First-principles data

Compound  Space group  Method  Remark  Result
MnSc2O4  Fd-3m  the RPA on the spins' coupling (on r2SCAN+U's orbitals)  -  E_AFM − EFM (RPA) -3 meV per magnetic atom
monoclinic Fe2Ti2O7  C2/m  the RPA on the spins' coupling (on r2SCAN+U's orbitals)  -  E_AFM − EFM (RPA) -45 meV per magnetic atom
alpha-ferrous sulfate  -  the RPA on the spins' coupling (on r2SCAN+U's orbitals)  too small to rank the orders  E_AFM − EFM (RPA) -4 meV per magnetic atom
AgGeF6  P-1  the RPA on the spins' coupling (on r2SCAN+U's orbitals)  too small to rank the orders  E_AFM − EFM (RPA) 0.0 meV per magnetic atom
corundum-type vanadium sesquioxide  -  the RPA on the spins' coupling (on r2SCAN+U's orbitals)  -  E_AFM − EFM (RPA) -39 meV per magnetic atom
cubic TiV2O4  Fd-3m  the RPA on the spins' coupling (on r2SCAN+U's orbitals)  -  E_AFM − EFM (RPA) -202 meV per magnetic atom
rhombohedral Mn3WO6  R-3  the RPA on the spins' coupling (on r2SCAN+U's orbitals)  -  E_AFM − EFM (RPA) -14 meV per magnetic atom
tetragonal gadolinium vanadate (GdVO4)  I41/amd  the RPA on the spins' coupling (on r2SCAN+U's orbitals)  too small to rank the orders  E_AFM − EFM (RPA) 0.0 meV per magnetic atom
tetragonal TlCuMnS2  I-4m2  the RPA on the spins' coupling (on r2SCAN+U's orbitals)  -  E_AFM − EFM (RPA) -98 meV per magnetic atom; RPA superexchange coupling across one anion -24.5 meV
Mn5O8  C2/m  the RPA on the spins' coupling (on r2SCAN+U's orbitals)  -  E_AFM − EFM (RPA) -30 meV per magnetic atom
Ba2InOsO6  Fm-3m  the RPA on the spins' coupling (on r2SCAN+U's orbitals)  -  E_AFM − EFM (RPA) -24 meV per magnetic atom
monoclinic NiH6C4O6  P21/c  the RPA on the spins' coupling (on r2SCAN+U's orbitals)  -  E_AFM − EFM (RPA) -8 meV per magnetic atom
triclinic AgCoPO4  P-1  the RPA on the spins' coupling (on r2SCAN+U's orbitals)  too small to rank the orders  E_AFM − EFM (RPA) -2 meV per magnetic atom